- LuAgSe$_2$ in No. 160: r2SCAN+rVV10 density 7.28 g/cm3, energy relative to the most stable decomposition products 29 meV atom⁻¹, cohesive energy 4.62 eV atom⁻¹; vs lab value: LuAgSe2 (orthorhombic, AgErSe2 type, P212121): density = 7.64 g/cm³ (X-ray density)
- KIO3 in P212121: r2SCAN net magnetic moment μ 0.00 μ_B/atom
- ZnAlBO$_4$ in No. 82: a calculation of effective masses (r2SCAN on HSE06's structure, without spin-orbit coupling) smallest principal effective mass of holes 7.02 m_e, highest hole effective mass in any crystal direction 23.05 m_e, splitting between the top two valence bands at the VBM 0.23 eV, smallest splitting between the lowest and next conduction bands near the conduction band minimum 3.57 eV, smallest separation ΔE$_{min}$ to the next band for near-edge hole states 0.10 eV
- Hf$_2$Zr$_3$Ir$_3$N in No. 123: r2SCAN density 13.28 g/cm3, energy relative to the most stable decomposition products 111 meV atom⁻¹, cohesive energy 7.29 eV atom⁻¹, DOS at E$_F$ 0.52 per eV per atom